## monoclinic gallium sesquioxide, Li$_{\mathrm{Ga}}$–Ti$_{\mathrm{Ga}}$ pair, charge +1, spin 1, on the Ga site with 4 O at a mean 1.84 Å and the Ga site with 6 O at a mean 2.00 Å, about C1 symmetry, nucleus: Ti with 6 O at 1.75 to 2.21 Å, part of the defect, 4.55 Å from the atom with the most spin
r2SCAN on HSE06 geometries results
remark: not checked against measurements; the sign means little, as η is near 1
C$_{Q}$(⁴⁷Ti): 28.9 MHz

## shorted MIM capacitor with a wurtzite Al$_{0.67}$Sc$_{0.33}$N(0001) dielectric and Pt(111) electrodes, 8 cation planes, ordered alloy with zigzag chains of the minority cation, fcc Pt strained to the film, abrupt single-domain model, first metal plane of the top electrode replaced by Mo, polarization pointing away from the top interface
PBEsol with a finer k-mesh on r2SCAN+rVV10 geometries results
remark: the same calculation in HSE06 missed its lab check; an electrode reconstructed
electron SBH at the interface on the tail side of the polarization vector: 0.59 eV
n-type Schottky barrier with polarisation pointing towards the interface: 1.95 eV
φ$_{Bp}$ at the interface where P points from the electrode into the film: 2.33 eV
hole SBH at the interface on the head side of the polarization vector: 0.98 eV

## amorphous In-Ga-Zn oxide (In:Ga:Zn = 2:1:2), O atom (bonded to 3 In and 1 Zn; 2.87 Å from the defect) at interstitial H (charge -1; as a hydroxyl; nearest metals Zn at 2.5 Å, In at 2.8 Å, In at 3.0 Å, In at 3.1 Å and Zn at 3.2 Å)
r²SCAN results
remark: not checked against measurements; a learned potential made the glass; metals trap two of the electrons, and in HSE06 such forms are almost never as stable as charge +1; without the cell's charged background, about 0.2 eV higher per unit of positive charge; with the core hole its sign may differ
initial-state O 1s core-level binding energy shift relative to the O average in the defect-free film: 0.20 eV
initial-state oxygen 1s core-electron binding energy minus that of the same atom without the defect: -0.23 eV

## Na$_{2}$Si$_{2}$O$_{5}$ (amorphous), reaction Na-O + NH3 → Na-NH2 + H-O of one molecule with one Na-O bond, one 2.2 Å Na–O bond picked for a low transition state and a low product, attacked Na bonded to 3 O, leaving O bonded to 1 Si and 2 Na at 87° and 145° to the bond
PBE0-D3(BJ) on r2SCAN+rVV10 geometries results
remark: barely checked against measurements; a learned potential made the glass; other bonds change too; probably about 0.2 eV too low, to judge by coupled cluster on molecules; the search is unsure in glasses with a metal; includes a lasting rearrangement of the glass
E$_{TS}$ (vs. free gas + empty glass): 0.39 eV

## reconstructed a-SiO$_{2}$ surface with OH, recoil ejection of Si(OH) from the surface, center-of-mass impulse on Si(OH) along the outward normal, with its Si atom 1.69 Å below the highest atom and 3 Si-O bonds to the substrate, cell area 1.45 nm², T = 0 K
r²SCAN results
remark: not checked against measurements; a learned potential made the glass
E$_{removal}$ (neutral Si(OH) to infinite separation, unrelaxed): 15.64 eV

## TiAlN$_{2}$ (space group I4$_{1}$/amd, no. 141), interstitial Os (Os$_{\mathrm{i}}$) diffusion, chemically ordered alloy
RPBE on r2SCAN geometries results
remark: not checked against measurements
migration energy along [100]: 1.85 eV
migration barrier in all three dimensions: 1.98 eV
solution energy at the highest saddle point, relative to bulk Os: 11.49 eV

## zinc-blende gallium monoarsenide (space group F$\bar{4}$3m, no. 216), Sn$_{\mathrm{As}}$ center, total magnetic moment 1 μB for q = 0 and 0 μB for q = -1
HISS results
remark: such barriers missed their lab check, and real ones can be far lower
classical barrier for electron capture at charge state 0 (configuration-coordinate diagram): 0.97 eV

## gas-phase abstraction Sc(Me-amd)Cp2 + OH → Sc(CH3NC(CH2)NCH3)Cp2 + H2O, Me-amd: N,N'-dimethylacetamidinate
ωB97X-D3(BJ) results
Hirshfeld atomic charge of scandium in product 1: 0.42 e
d(O–H) of the new bond in the second product: 0.96 Å
Mayer bond order of the new O-H bond in the second product: 1.00
Hirshfeld (stockholder) charge on the second product's O atom: -0.33 e

## aqueous Sn(OH)-OSnOH + HF reaction (Sn–O cleavage, SnO cluster model), 3 additional explicit water molecules, 1 M etchant, pathway in which the metal first binds the incoming group
PBE0-D3(BJ)/SMD//B3LYP-D4 results
remark: this method missed its lab check; rough, as its top isn't a saddle; the metal has fewer neighbors than in many solids, so may react far more easily than its film; the metal may hold too few waters; ωB97M-V's barriers on metals are below measured ones; forms with a further bridge, which can be much lower, were left out
overall free-energy barrier ΔG‡ (25 °C, largest climb from the reactants or any earlier minimum): 33.4 kJ mol⁻¹
log10 k (Eyring, per bond, k in s⁻¹, 25 °C, 1 M etchant): 6.9

## O interstitial close to the Si(001)/Si$_{2}$N$_{2}$O interface, 1.8 Å on the Si side of interface 2, coordinated by 2 Si at charge 0 and by 2 Si at charge -2
TASK results
remark: one site in one model; one charge is only metastable; the same calculation in HSE06 missed its lab check
E$_{t}$ − E$_{v}$ (0/-1), Si: 3.56 eV
E$_{t}$ − E$_{v}$ (0/-2), Si: 2.03 eV

## the reaction SiCl3N(CH3)2* → SiCl2N(CH3)2* + Cl* on Si/Ti-terminated Ti5Si3(0001)
harmonic transition-state theory on rev-vdW-DF2 results
remark: this method missed its lab check on barriers; the program warned about an electronic state; the saddle is mainly another motion than the bond's breaking
200 °C forward rate constant, log10(k/s⁻¹): 12.9
300 °C forward rate constant, log10(k/s⁻¹): 13.0
400 °C forward rate constant, log10(k/s⁻¹): 13.0
lg(k$_{rev}$/s⁻¹) at 300 °C, site-normalised, unit coverages: -21.6
common logarithm of the reaction probability per molecule striking the surface from the gas at 300 °C: 0.0

## amorphous Ga-Zn oxide (Ga:Zn = 2:1), O atom (neighbours Ga at 1.80 Å (which has 4 O), Ga at 1.89 Å (3 O), Zn at 1.93 Å (4 O); 2.68 Å from the defect) at interstitial H (charge -1; as H on metal; nearest metals Ga at 1.6 Å, Ga at 3.3 Å, Ga at 3.4 Å, Ga at 3.5 Å and Ga at 3.5 Å)
LAK ΔSCF on r2SCAN geometries results
remark: not checked against measurements; a learned potential made the glass; usually not the lowest form at this charge; without the cell's charged background, about 0.2 eV higher per unit of positive charge
O 1s core-level binding energy shift relative to the O average in the defect-free film: 0.07 eV

## ferroelectric orthorhombic hafnium(IV) oxide, N$_{\mathrm{O}}$–Sc$_{\mathrm{Hf}}$ pair, charge +1, spin 1/2, on the O site with 3 Hf at a mean 2.10 Å, about C1 symmetry, nucleus: O with 1 N at 1.39 Å, 2 Hf at 2.20 to 2.41 Å and 1 Sc at 2.27 Å, 1.39 Å from the atom with the most spin
PBEsol on HSE06 geometries results
remark: the electron may be partly the host's own
isotropic hyperfine interaction with the oxygen-17 nucleus: -4.36 MHz
electron–nuclear dipolar coupling constant T for ¹⁷O (A∥ = A$_{iso}$ + 2T): -23.3 MHz
nuclear quadrupole coupling constant of ¹⁷O: -10.4 MHz
spin-up minus spin-down electron count in the atom's Voronoi cell: 0.137 electrons

## bixbyite diindium trioxide (space group Ia$\bar{3}$, no. 206), Mo$_{\mathrm{In}}$ center, charge +1, spin 1, on the In site with 6 O at a mean 2.19 Å, about C2 symmetry, nucleus: In with 6 O at 2.13 to 2.28 Å, 3.85 Å from the atom with the most spin, mean of 2 alike
HSE results
remark: rough, as it's sensitive to the k-mesh; the isotropic part lacks core polarization
¹¹⁵In isotropic hyperfine constant: 21.7 MHz
¹¹⁵In dipolar hyperfine coupling T (A∥ = A$_{iso}$ + 2T): 0.96 MHz

## the reaction Ni(CH2CHCH2)Cp(g) + 21 O3(g) → Ni(s) + 8 CO2(g) + 21 O2(g) + 5 H2O(g)
ωB97M(2) with measured sublimation enthalpies results
remark: the same calculation in ωB97M-V missed its lab check
enthalpy of reaction at 298 K: -84.43 eV

## rutile germanium(IV) oxide, Rh$_{\mathrm{Ge}}$ center, charge +1, spin 1, about D2h symmetry, nucleus: Ge with 6 O at 1.87 to 1.95 Å, 3.47 Å from the atom with the most spin, mean of 4 alike
r2SCAN on HSE06 geometries results
remark: the isotropic part lacks core polarization
isotropic ⁷³Ge hyperfine constant: 1.23 MHz
⁷³Ge axial hyperfine parameter b (defined by A∥ = a + 2b): -0.03 MHz

## bare bixbyite-type Y$_{2}$O$_{3}$(111), ligand transfer O* + MoF6 → O-MoF5* + F*, which hands F to a top Y atom (originally bonded to 5 O), cell area 1.94 nm²
transition-state theory on r2SCAN+rVV10 results
remark: not checked against measurements; a higher saddle may lie on the way; the barrier may be largely the molecule's release from another site
log10 of the rate constant (s⁻¹) from the adsorbed state at 150 °C: 5.6
log10 of the rate constant (s⁻¹) from the adsorbed state at 250 °C: 7.0
log10 of the rate constant (s⁻¹) from the adsorbed state at 350 °C: 8.0

## 4H-carborundum, C$_{\mathrm{Si}}$–Mg$_{\mathrm{Si}}$ pair, minimum-energy configuration at every charge state
HSE results
remark: not checked against measurements
shift of the defect formation energy on -1.5% hydrostatic volume change, q = -2, Fermi level pinned at the valence band maximum: -49 meV
shift of the defect formation energy on +1.5% hydrostatic volume change, q = -2, Fermi level pinned at the valence band maximum: 42 meV
E$_{form}$(ε$_{biax}$ = -2%) − E$_{form}$(ε$_{biax}$ = 0), (001) plane, q = -2, E$_{F}$ = E$_{V}$: -254 meV
E$_{form}$(ε$_{biax}$ = +2%) − E$_{form}$(ε$_{biax}$ = 0), (001) plane, q = -2, E$_{F}$ = E$_{V}$: -173 meV
strain-induced shift in formation energy for the lowest-energy defect orientation, uniaxial stress along [100], -1% strain, q = -2, E$_{F}$ = E$_{VBM}$: -169 meV
strain-induced shift in formation energy for the lowest-energy defect orientation, uniaxial stress along [100], +1% strain, q = -2, E$_{F}$ = E$_{VBM}$: -94 meV

## Pt(CH2)(CH3)2Cp adsorbed on Pt(111)
rev-vdW-DF2 results
remark: an adsorbate's ring lies on the surface, and has nearly left its metal; some starts fell apart, so it may be short-lived
shortest bond from adsorbate Pt to surface Pt: 2.59 Å
minimum bond length from adsorbed-species carbon to surface platinum: 2.03 Å
maximum Pt-C bond length within the adsorbate: 2.29 Å
maximum C-C bond length within the adsorbate: 1.52 Å

## Mg5/Ru(0001), lowest-lying isomer found, unreacted with the support
RPBE results
remark: the same calculation in r2SCAN+rVV10 missed its lab check
energy released per atom when isolated adatoms aggregate into the cluster (positive if exothermic): -0.07 eV
ΔE for detaching one adatom to infinite separation on the surface: -0.06 eV
formation energy per atom relative to the bulk metal: -0.58 eV
cohesive energy per atom of the adsorbed cluster, including its bonding to the surface, vs. free atoms (positive = bound): 1.91 eV
dissociation energy into adsorbed 3-atom and 2-atom clusters: -0.11 eV

## tetragonal rutile tin(IV) oxide, Tc$_{\mathrm{Sn}}$ center, total magnetic moment 2 μB for q = +1 and 3 μB for q = 0
HSE results
remark: such energies were too low in their lab check
photon energy of vertical emission on electron capture at charge +1, if radiative: 0.46 eV
E$_{abs}$ for electron photoemission to the conduction band from q = 0 (vertical): 2.17 eV
vertical PL energy, valence band hole captured by the defect at q = 0: 0.69 eV
vertical valence-band-to-defect transition energy, initial charge +1: 2.40 eV

## diamond (carbon), Mg$_{\mathrm{C}}$–Sn$_{\mathrm{C}}$ pair, charge -1, spin 1/2, about C1 symmetry, nucleus: C with 4 C at 1.51 to 1.55 Å, 2.26 Å from the atom with the most spin
HSE results
smallest-magnitude principal value of the ¹³C hyperfine tensor: 28.8 MHz
¹³C hyperfine principal value A$_{2}$ (intermediate in magnitude): 28.8 MHz
largest-magnitude principal value of the ¹³C hyperfine tensor: 34.6 MHz
core-polarization contribution to the ¹³C isotropic hyperfine coupling constant: -0.90 MHz

## atomic Ni adsorbed on Si-terminated NiSi2(111) precovered with 15.6 Si per nm², 1.15 nm² cell
optB88-vdW//rev-vdW-DF2 results
remark: the same calculation in rev-vdW-DF2 missed its lab check on clean surfaces
ΔE$_{f}$ (reference: Ni(s)): 0.01 eV
coverage-induced change in adsorption energy from the clean surface (positive if weaker): 0.24 eV

## an As dangling bond (backed by one As, one Ga and one In) near the interface of Al2O3 on As-terminated In0.5Ga0.5As(001), 1.4 Å into the In0.5Ga0.5As from interface 2, the lower As-terminated (001) face of In0.5Ga0.5As against Al2O3, total charge 0, reaction: As-H + H2O → As-OH + H2
HISS results
remark: one path at one site in one model; an end point may not be fully relaxed; may include a change elsewhere in the stack; the climb out of an intermediate well exceeds this barrier; more than one step, with one saddle converged; not checked against measurements
barrier height for the reverse reaction: 0.66 eV

## the reaction Ti(N(CH3)2)3Cp(g) + 33/8 SiH2Cl2(g) → TiSi(s) + 2 SiHCl3(g) + 3 CH3NCH2(g) + 9/8 SiCl2(g) + 5/2 C2H4(g) + 17/8 H2(g)
r2SCAN+rVV10//rev-vdW-DF2 results
remark: this method missed its lab check, putting depositions too far uphill
electronic energy of reaction: 6.40 eV
thermodynamic driving force as ΔG of reaction at 200 °C, each gas at 1 bar: 2.06 eV
thermodynamic driving force as ΔG of reaction at 300 °C, each gas at 1 bar: 1.23 eV
thermodynamic driving force as ΔG of reaction at 400 °C, each gas at 1 bar: 0.41 eV

## amorphous InGaZnO_x (In/Ga/Zn molar ratio 1/3/2), Zn atom (bonded to 3 O; to 4 O without the defect; 1.77 Å from the defect) at an O vacancy (charge 0; the missing O was bonded to 1 In and 2 Zn; nearest metals Zn at 1.8 Å, In at 1.8 Å, Zn at 1.8 Å, In at 3.4 Å and In at 3.4 Å)
r²SCAN results
remark: such values missed their lab check; a learned potential made the glass
QCC C_Q for Zn-67: -15.2 MHz
asymmetry parameter η of the electric field gradient tensor: 0.46

## monoclinic ZrO2 (space group P21/c), interstitial O next to interstitial O, charge +1, at a 3-fold site of O, C1 symmetry, local vibrational mode: the 2nd highest of 2, mainly a stretch of O-O
r²SCAN results
remark: its lab check passed, but had no case like this
change in harmonic vibrational wavenumber when oxygen-18 replaces both oxygen-16 atoms of the defect: -26.2 cm-1
harmonic mode shift Δν upon ¹⁸O labeling of one ¹⁶O site 1.47 Å away from the defect O: -25.1 cm-1

## ordered Mg$_{0.5}$Zn$_{0.5}$Se (space group P$\bar{4}$m2, no. 115), W$_{\mathrm{Mg}}$ center, ordered structure, atoms exchanged with the bulk elements
rev-vdW-DF2 with HSE06 band edges results
remark: not checked against measurements
formation energy for E$_{F}$ in the middle of the band gap: 5.25 eV
preferred defect charge q with the electron chemical potential at mid-gap: 2 e

## F⁻ formation from gaseous CF$_{3}$CHFCF$_{3}$ by electron-induced ion-pair dissociation, leaving a rearranged CF$_{3}$CHCF$_{3}$⁺ fragment, parent molecule: 1,1,1,2,3,3,3-heptafluoropropane
CCSD(T)//ωB97X-D3(BJ) results
remark: not checked against measurements
0 K thermochemical limit for the reaction: 10.71 eV

## a single Ag adatom on Mo(211)
transition-state theory on PBEsol with r2SCAN+rVV10's prefactor results
remark: the same calculation in r2SCAN+rVV10 missed its lab check on barriers
per-path rate constant for hopping in the direction with the second-lowest barrier at 25 °C: 0.0012 s⁻¹
per-path rate constant for hopping in the direction with the second-lowest barrier at 100 °C: 1.3 s⁻¹
per-path rate constant for hopping in the direction with the second-lowest barrier at 250 °C: 3700 s⁻¹
per-path rate constant for hopping in the direction with the second-lowest barrier at 400 °C: 310000 s⁻¹

## zirconium(IV) silicate (ZrSiO$_{4}$) (space group I4$_{1}$/amd, no. 141), Y$_{\mathrm{Zr}}$ center, charge +1, spin 1, about C1 symmetry, nucleus: O with 1 Si at 1.67 Å, 1 Zr at 2.20 Å and 1 Y at 2.61 Å, with the most spin
HSE results
isotropic hyperfine interaction with the oxygen-17 nucleus: -26.1 MHz
electron–nuclear dipolar coupling constant T for ¹⁷O (A∥ = A$_{iso}$ + 2T): -45.7 MHz
nuclear quadrupole coupling constant of ¹⁷O: -9.84 MHz
η$_{Q}$: 0.74
spin-up minus spin-down electron count in the atom's Voronoi cell: 0.580 electrons
s-orbital spin population in the atom's PAW sphere: 0.011 electrons

## ditantalum carbide (Ta$_{2}$C) (space group P$\bar{3}$m1, no. 164), vacancy-mediated migration of Zr, Ta-substitutional, in a pair with V_Ta, rich limits at Δμ$_{i}$ = 0 or zero vacancy formation energy, whichever is reached first, without other compounds
r²SCAN results
remark: this method missed its lab check; diffusion in real samples may be far faster
diffusion activation energy at the equilibrium vacancy concentration under Ta-rich conditions: 8.72 eV
diffusion activation energy at the equilibrium vacancy concentration under C-rich conditions: 7.63 eV